Computed values

At the optB88-vdW//rev-vdW-DF2 level, the reaction H2* → 2 H* on Si-terminated TaSi2(10-12) precovered with 15.7 H per nm² (supercell area of 1.53 nm²) (remark: the same calculation in rev-vdW-DF2 missed its lab check on clean surfaces' barriers; the layer has a lower arrangement that the search missed; the surface itself rearranges; counts from the reactant's rearranged layer; the search may have missed a lower arrangement of the layer; DFT didn't follow the whole path; the clean surface's value is doubtful) shows a transition-state energy relative to that on the clean surface, both referenced to the gas phase of 0.46 eV.

At the r2SCAN+rVV10 level, the reaction O-AlMe(OiPr)* + H2O → O-Al(OH)(OiPr)* + CH4 (co-reactant's ligand exchange; following O-H* + AlMe2(OiPr) → O-AlMe(OiPr)* + CH4; the grafted Al is bonded to one O and one OH of the surface) on hydroxylated HfO2 (monoclinic) (-111), 2.3 terminal + 2.3 bridging OH/nm^2 (1.31 nm² supercell) shows a transition-state interatomic distance of the H–C bond made in the reaction of 1.40 Å, a transition-state interatomic distance of the Al–O bond made in the reaction of 1.90 Å, a transition-state interatomic distance of the O–H bond broken in the reaction of 1.22 Å, a transition-state interatomic distance of the Al–C bond broken in the reaction of 2.21 Å and a lower bound on the size of the imaginary frequency along the reaction coordinate at the TS of 1133 cm⁻¹.

According to r2SCAN+rVV10 on r2SCAN geometries, the recoil ejection of H from the surface of copper (111) (clean starting surface, added hydrogen coverage 13.7 nm⁻²) (H recoil perpendicular to and away from the surface, outermost site, 3 H–Cu surface bonds, cell area 0.66 nm², 0 K) (remark: the same calculation in r2SCAN missed its lab check on differences between elements' cohesive energies) has an unrelaxed binding energy of H (cost of removal as a neutral atom, all atoms fixed) of 2.72 eV.

At the r2SCAN + one-dimensional multiphonon theory with HSE06 coupling level, Mn on Al's site in wurtzite AlN (space group P63mc) (net spin 3 μB at charge +1 and 4 μB at charge 0) (remark: from an extrapolated curve; other routes probably dominate; such values missed their lab check badly, and real capture can be far faster) shows a hole trapping cross-section at 300 K, direct multiphonon mechanism, trap charge 0 before capture of 8.9e-19 cm².

At the HSE06-D3(BJ)//r2SCAN+rVV10 level, the reaction C2H5* → H* + C2H4(g) (β-hydride elimination; the group's β H atom goes to a surface As atom that is bonded to its site) at two atoms of one trimer (As-C2H5 and bare As) on otherwise clean GaAs(111)B-2×2 (1.66 nm² supercell) (remark: not checked against measurements; other bonds change too; the surface rearranged as it relaxed) shows a reaction energy with products at infinite separation of 1.10 eV, a ΔEr to the adsorbed product state, prior to desorption of 0.78 eV and an E_des (product) of 0.32 eV.

According to LAK on r2SCAN geometries, an O atom (bonded to 1 In and 3 Zn; 3.37 Å from the defect) at an O vacancy (charge 0; the missing O was bonded to 1 In and 3 Zn; nearest metals Zn at 1.5 Å, Zn at 1.5 Å, In at 2.1 Å, Zn at 2.5 Å and Zn at 3.0 Å) in amorphous ternary oxide containing indium and zinc in a mole ratio of 1 to 3 (remark: such values missed their lab check; a learned potential made the glass; it may ionize in a larger cell) has a nuclear quadrupole coupling constant C_Q of ¹⁷O of -1.31 MHz.

At the ωB97M-V/SMD//B3LYP-D4 level, Ti–O bond cleavage in Ti(OH)3-OTi(OH)3 (a cluster model of TiO2) by HF2⁻ in aqueous solution (extra explicit waters: 3, etchant: 1 M, path: new group binds to the metal first) (remark: this method missed its lab check; the metal has fewer neighbors than in many solids, so may react far more easily than its film; the metal may hold too few waters; ωB97M-V's barriers on metals are below measured ones; forms with a further bridge, which can be much lower, were left out) shows a largest free energy barrier at 25 °C measured from the reactants or any preceding minimum of 29.7 kJ mol⁻¹ and a log10(k_Eyring/s⁻¹) per bond at 25 °C with 1 mol/L etchant of 7.6.

At the r2SCAN level, the recoil ejection of Al from the surface of fluorinated Al2O3(0001) (α phase) with 5.1 terminal and 5.1 bridging F atoms/nm² (Al given momentum along the outward surface normal, 5 Al-O and 1 Al-F bonds to the rest of the surface, Δz = 3.24 Å below the highest atom, 1.37 nm² cell, 0 K) (remark: not checked against measurements) shows an unrelaxed binding energy of Al (cost of removal as a neutral atom, all atoms fixed) of 16.67 eV.

At the DD-PBE0 on HSE06 geometries level, Mg on the Ti site next to Mg on the Ti site in rutile (TiO2) (charge -1, spin 1/2, about C1 symmetry, nucleus: Mg with 6 O at 1.98 to 2.25 Å, part of the defect, 2.96 Å from the atom with the most spin) (remark: this charge is never the stable one) shows a ²⁵Mg NQCC of 8.36 MHz and an atomic spin population (Voronoi partitioning) of 0.008 electrons.

According to HSE06 at r2SCAN's lattice, Mg on Ga's site next to interstitial F in wurtzite GaN (space group P63mc) (charge 0, Cs symmetry, local vibrational mode: the 3rd highest of 6, mostly of atoms other than the defect's F and Mg) (remark: may lie within the host's longitudinal optical band) has a wave number within the harmonic approximation of 750 cm⁻¹.

At the r2SCAN+rVV10 level, the band of the C-H stretch of CH2 bonded to C and N (the lower in wavenumber of 2 such; 3 modes per cell) at the reacting site after the step N-H* + Hf(NEtMe)4 → N-Hf(NEtMe)3* + HNEtMe on Si(100)-(2×1), with one NH2 and one H on each dimer, and every NH2 on the same side of the row (1.2 nm² cell) (remark: the product may have lower forms) shows a harmonic frequency ω of the band's lowest-frequency mode of 2890 cm⁻¹, an upper end of the band's harmonic frequency range of 2906 cm⁻¹, a harmonic wavenumber ν̃ probed by a surface-normal electric field of 2901 cm⁻¹ and a harmonic wavenumber for an electric field parallel to the surface of 2891 cm⁻¹.

According to PBEsol, the band of the Si-O stretch of O bonded to Si and Y (the higher in wavenumber of 2 such; one mode per cell) at the reacting site before the step Y-O-H* + HfCl4 → Y-O-HfCl3* + HCl (earlier: YCp3 binds at O-H and loses Cp as CpH, then H2O replaces the grafted group's Cp with OH, releasing CpH (twice)) on SiO2(101) (α-cristobalite, 4.9 single silanols/nm²) (1.6 nm² surface cell) (remark: not checked against measurements; one OH had gained or lost an atom beforehand, which the equation doesn't show) has a surface-normal component of the infrared intensity per cell of 350 km/mol.

According to r2SCAN+rVV10, the etch step (*N)2SiCl2 + HF(g) → (*N)SiCl2F + *NH (HF breaking the Si-N back bond; once the site has reacted with 1 HCl; the site also has a dative bond to *NH2) on Cl/NH-terminated β-Si3N4(0001) (6.0 Cl/nm², 6.0 NH/nm²) (cell area 1.50 nm²) has a Si-F distance at the transition state (a bond that the reaction forms) of 2.31 Å, a N-H distance at the transition state (a bond that the reaction forms) of 1.35 Å, a fluorine–hydrogen separation in the transition state for the bond that breaks of 1.12 Å, a silicon–nitrogen separation in the transition state for the bond that breaks of 2.06 Å and a lower limit for the imaginary reaction-coordinate frequency of the activated complex of 496 cm⁻¹.

According to ωB97M-V/SMD//B3LYP-D4, the aqueous cleavage of the Si-N bond of Si(NH2)3-NH2 (a cluster model of silicon nitride) by water (1 further explicit water, in pure water, associative path) (remark: this method missed its lab check) has a complexation free energy at 25 °C (reactant complex minus separated reactants) of 13.9 kJ mol⁻¹, a relative Gibbs free energy of TS1 (Si-O bond forming and 2 H transfers, 25 °C, separated reactants set to zero) of 89.7 kJ mol⁻¹, a Gibbs free energy change for forming the intermediate adduct from the separated reactants at 25 °C of 2.6 kJ mol⁻¹ and a free energy of the product complex with respect to the isolated reactants at 25 °C of -38.5 kJ mol⁻¹.

According to r2SCAN, a Zn atom (bonded to 3 O; to 4 O without the defect; 2.65 Å from the defect) at an O vacancy (charge +2; the missing O was bonded to 1 In, 1 Ga and 2 Zn; nearest metals Ga at 2.5 Å, In at 2.6 Å, Zn at 2.6 Å, Zn at 3.4 Å and Ga at 3.5 Å) in a-InGaZnO (In:Ga:Zn = 1:2:1) (remark: such values missed their lab check; a learned potential made the glass) has a C_Q (e²qQ/h) of ⁶⁷Zn of 51.4 MHz and an electric field gradient asymmetry parameter of 0.33.

According to r2SCAN, a Ga atom (bonded to 4 O; 3.82 Å from the defect) at an O vacancy (charge 0; the missing O was bonded to 3 Ga; nearest metals Ga at 1.2 Å, Ga at 1.7 Å, Ga at 3.0 Å, Zn at 3.1 Å and Ga at 3.5 Å) in a-InGaZnO (In:Ga:Zn = 1:4:1) (remark: such values missed their lab check; a learned potential made the glass) has a ⁷¹Ga quadrupole coupling constant (C_Q) of 20.6 MHz and an electric field gradient asymmetry parameter of 0.45.

At the optB88-vdW//rev-vdW-DF2 level, the cleavage reaction N2H4(a) → 2 NH2(a) on the NH-covered Rh(211) facet (9.4 NH per square nanometre) (supercell area of 1.07 nm²) (remark: the same calculation in rev-vdW-DF2 missed its lab check on clean surfaces' barriers; the barrier may be too high, as the path starts above the reactants' lowest state; the layer rearranges into a higher form than its reference, and a lower one may exist) shows an activation energy from the adsorbed reactant of 0.89 eV, an activation energy of the reverse reaction from the separately adsorbed products of 2.25 eV and a transition-state energy relative to that on the clean surface, both referenced to the gas phase of 1.56 eV.

According to r2SCAN, a Ga atom (bonded to 4 O; 3.91 Å from the defect) at an O vacancy (charge +2; the missing O was bonded to 4 In; nearest metals In at 2.2 Å, In at 2.4 Å, In at 2.7 Å, In at 2.8 Å and In at 3.5 Å) in amorphous In-Ga-Zn oxide (In:Ga:Zn = 10:1:1) (remark: such values missed their lab check; a learned potential made the glass) has a ⁷¹Ga quadrupole coupling constant (C_Q) of -15.9 MHz and an electric field gradient asymmetry parameter of 0.46.

At the G0W0@ωB97X-D3(BJ)//ωB97X-D3(BJ) level, gaseous AlMe3(thf) (name: trimethyl(tetrahydrofuran)aluminium) shows an electron binding energy of occupied level 1, numbered downward from the highest with degenerate levels taken together of 9.1 eV.

At the r2SCAN with a full core hole level, the O atom (of those within 4 Å) whose 1s level changes most at an O vacancy (charge +2) in amorphous InGaZnO4 (remark: such values missed their lab check; a learned potential made the glass; some sites include a lasting rearrangement of the glass) shows a mean change in the first moment of the O K-edge absorption spectrum of each atom on introducing the defect, over the 11 O atoms bonded to 1 In, 1 Ga and 2 Zn of -0.13 eV.

At the harmonic transition-state theory on rev-vdW-DF2 level, the reaction Ti(CH3CH(CH3)O)2* → Ti(CH3CH(CH2)O)(CH3CH(CH3)O)* + H* on Si/Ti-terminated Ti5Si3(0001) (remark: this method missed its lab check on barriers; the program warned about an electronic state) shows a decadic logarithm of the forward rate coefficient in s⁻¹ at 200 °C of 8.2, a decadic logarithm of the forward rate coefficient in s⁻¹ at 300 °C of 8.9, a decadic logarithm of the forward rate coefficient in s⁻¹ at 400 °C of 9.3 and a log₁₀(k_−1/s⁻¹), reverse step, per site with θ = 1 for each reacting adsorbate, T = 300 °C of -4.9.

At the HISS level, Cl on the P site in zincblende GaP (total magnetic moment 0 μB for q = +2 and 1 μB for q = +1) (remark: one charge is never the lowest (negative U); such values missed their lab check) shows a lattice relaxation energy in charge state +2, starting from the relaxed structure of charge state +1 of 0.06 eV, a Huang–Rhys factor S for relaxation in charge state +2 from the geometry of charge state +1 of 1.9, a 1D effective phonon energy ħΩ, charge +2, +2/+1 CCD of 24 meV, a lattice relaxation energy in charge state +1, starting from the relaxed structure of charge state +2 of 0.05 eV, a Huang–Rhys factor S for relaxation in charge state +1 from the geometry of charge state +2 of 1.8 and a 1D effective phonon energy ħΩ, charge +1, +2/+1 CCD of 23 meV.

At the r2SCAN ΔSCF on r2SCAN+rVV10 geometries level, a surface Zr atom (bonded to 6 O; 1.3 Å below the adsorbate-free surface's top heavy atom) beside the adsorbed product of the step O-H* + (O)2Zr(NMe2)2* → (O)3Zr(NMe2)* + HNMe2 (earlier: Zr(NMe2)4 binds at O-H and loses NMe2 as HNMe2, then the grafted group loses NMe2 as HNMe2 to another O-H) on OH-terminated m-ZrO2(-111) (4.5 bridging OH nm⁻²) (surface concentration Γ = 0.75 nm⁻²) (remark: its lab check passed, but had no case like this; its calibration, in a metal, may not carry over; the product may have lower forms; less sure, as electrons probably drifted into a level that the hole pulls down; less sure for a transition metal in a compound) shows a BE(Zr 3d5/2) relative to E_vac of the surface prior to adsorption (single-line experimental calibration) of 186.40 eV.

At the HSE06 on r2SCAN geometries level, an O atom (bonded to 1 In and 2 Ga at 1.83 to 2.10 Å) in amorphous ternary oxide containing indium and gallium in a mole ratio of 1 to 5 (no defects, quench #3) (remark: such values missed their lab check; a learned potential made the glass) shows a nuclear quadrupole coupling constant C_Q of ¹⁷O of 5.82 MHz.

At the rev-vdW-DF2 level, Al(CH3)2Cl adsorbed on F-precovered (13.0 nm⁻²) Al-terminated RuAl(100) (supercell area of 1.07 nm²) (remark: the surface itself rearranges; the layer rearranges into a higher form than its reference, and a lower one may exist; an adsorbed state may be short-lived) shows a d(Cl_ads–Al_surf), shortest of 2.32 Å, an intra-adsorbate Al–C bond length of 1.94 Å and an intra-adsorbate Al–Cl bond length of 2.39 Å.

According to r2SCAN, Si on the Zn site next to Mg on the Zn site in wurtzite ZnO (charge +2, Cs symmetry, local vibrational mode: the 4th highest of 9 found about its light atoms, mostly of atoms other than the defect's Si and Mg) (remark: further local modes may be missing) has a fractional contribution to the kinetic energy of the mode from one oxygen atom located 1.67 Å from the defect silicon of 0.26, a KE(O)/KE(mode) for O at 1.66 Å from defect Si (maximum over 3 such atoms) of 0.24, a fraction of the mode's kinetic energy on an O atom 1.66 Å from the defect's Si (2nd largest fraction among 3 such atoms) of 0.24 and a KE(O)/KE(mode) for O at 1.66 Å from defect Si (3rd highest ratio of 3 such atoms) of 0.24.

At the r2SCAN+rVV10 level, a shorted capacitor of wurtzite AlN (0001) between W(110) electrodes (8 cation planes thick, bcc W strained to fit the film, abrupt single-domain model, polarized from bottom to top, with one N vacancy in the layer of cation plane 5 from the bottom, one per 42 Å², neutral cell, planes counted from the interface that the polarization points away from) (remark: not checked against measurements) shows a Bader charge averaged over the cations in cation plane 1 of 2.39 e, a Bader charge averaged over the cations in cation plane 2 of 2.40 e, a Bader charge averaged over the cations in cation plane 3 of 2.40 e, a Bader charge averaged over the cations in cation plane 4 of 2.34 e, a Bader charge averaged over the cations in cation plane 5 of 2.11 e and a Bader charge averaged over the cations in cation plane 6 of 2.39 e.

According to r2SCAN, an In atom (bonded to 6 O; to 5 O without the defect; 2.42 Å from the defect) at interstitial H (charge -1; as a hydroxyl; nearest metals In at 2.4 Å, In at 2.5 Å, In at 2.5 Å, In at 2.9 Å and Ga at 3.2 Å) in amorphous ternary oxide containing indium and gallium in a mole ratio of 2 to 1 (remark: such values missed their lab check, which had only other elements; a learned potential made the glass; it may ionize in a larger cell; metals trap two of the electrons, and in HSE06 such forms are almost never as stable as charge +1; includes a lasting rearrangement of the glass) has a C_Q(¹¹⁵In) of 216 MHz and an electric field gradient asymmetry parameter of 0.53.

At the r2SCAN on r2SCAN+rVV10 geometries level, F-doped 2H-MoSe2 (P63/mmc) with 1% of Se sites substituted (3.2×10²⁰ cm⁻³) (bulk layered crystal, periodic neutral dopants, undoped r2SCAN+rVV10 lattice, site symmetry m, no SOC) (remark: not checked against measurements; another form is close in energy, and other methods may prefer it) shows a F contribution to the conduction band minimum of 0.7 % and a conduction band edge spin splitting (minority minus majority) of 0.000 eV.

According to LAK on r2SCAN geometries, a Zn atom (bonded to 5 O; 3.68 Å from the defect) at interstitial H (charge +1; as a hydroxyl; nearest metals Ga at 2.4 Å, Ga at 2.5 Å, Ga at 2.5 Å, Zn at 3.0 Å and Ga at 3.1 Å) in amorphous ternary oxide containing gallium and zinc in a mole ratio of 5 to 1 (remark: such values missed their lab check; a learned potential made the glass) has a C_Q (e²qQ/h) of ⁶⁷Zn of 16.4 MHz.

At the HSE06 level, P on Si's site next to interstitial H in HfSiO4 (space group I41/amd) (charge -1, spin 1/2, about C1 symmetry, nucleus: O with 1 P at 1.73 Å and 2 Hf at 2.09 to 2.12 Å, 1.73 Å from the atom with the most spin) (remark: this charge is never the stable one) shows a principal component of A(¹⁷O) with the smallest absolute value of -61.2 MHz, an oxygen-17 hyperfine interaction tensor eigenvalue with the middle absolute value of -61.7 MHz, a largest-magnitude principal value of the ¹⁷O hyperfine tensor of -101 MHz and a core-polarization contribution to the ¹⁷O isotropic hyperfine coupling constant of 9.56 MHz.

According to r2SCAN, Ru on the In site in cubic ordered In0.25Al0.75As (space group P-43m, #215) (alloy with an ordered atomic arrangement) has a Bader charge on Ru for defect charge state q = +1 of 0.17 e, a Bader charge on Ru for defect charge state q = 0 of 0.16 e, a Bader charge on Ru for defect charge state q = -1 of 0.13 e and a Bader charge on Ru for defect charge state q = -2 of 0.06 e.